| formula | symmetry | system | method | remark | result |
|---|---|---|---|---|---|
| B14As3P11 | C2 | (31-1) surface | r²SCAN+rVV10 | may be polar | surface formation energy 2.5 J/m2 |
| Mg$_{6}$Ge$_{9}$N$_{16}$ | P1 | - | r²SCANh | - | E$_{form}$ -0.6 eV/atom |
| Ca$_{3}$PI$_{3}$ | I4$_{1}$32 | (100) surface plane | DFT (r2SCAN) | - | E$_{vac}$ − E$_{VBM}$ 4.8 eV |
| KNbO2 | R-3m | - | DFT (r2SCAN) | - | crystal density 5.28 g/cc; E$_{hull}$ (compound itself excluded from the hull) 252 meV per atom; atomisation energy per atom 5.34 eV/atom; N(E$_{F}$) 0.46 per eV per atom |